First-principles data

single adatom of Cu on the Ru(0001) substrate capped with one pseudomorphic Ni layer by DFT-PBEsol (remark: the same calculation in r2SCAN+rVV10 missed its lab check on metal adatoms; the added element's arrangement is assumed) -> adsorption energy from the free atom (negative if bound) -3.411 eV
one added water molecule (whole or as two hydroxyls) in amorphous Ga-Zn oxide (Ga:Zn = 1:2), at a site beside a void where it rests at charge 0 as two hydroxyls, with O bonded to Ga at 1.92 Å, Zn at 2.13 Å, Zn at 2.16 Å, and O bonded to Ga at 1.86 Å, Zn at 2.16 Å by HSE06 (relaxed in HSE06) (remark: a learned potential made the glass; not checked against measurements, and a related check on crystals missed; one site in one model) -> energy as two hydroxyls less that as the whole molecule -0.14 eV
O-terminated TiN(111) with 1 ML O on the sites of the next N layer and H on 1/3 of the O atoms, reaction O-H* + RuO4 → O* and (RuO4·H)*, 0.93 nm² slab cell, gas phase at 10 Pa by transition-state theory on optB88-vdW//r2SCAN+rVV10 (remark: r2SCAN+rVV10 missed its lab check on sticking probabilities) -> log10 of the reverse rate constant in s⁻¹ (250 °C) 4.3, log10 of the reaction probability per collision (250 °C) 0.0
single gas-phase pair of neutral O and Kr atoms, lowest-energy electronic solution found, interaction potential in units of the bare nucleus–nucleus Coulomb energy by scalar-relativistic r2SCAN (remark: not checked against measurements) -> screening function (0.45 Å apart) 0.0896, screening function (0.5 Å apart) 0.0739, screening function (0.6 Å apart) 0.0517, screening function (0.7 Å apart) 0.0362, screening function (0.8 Å apart) 0.0245, screening function (0.9 Å apart) 0.0160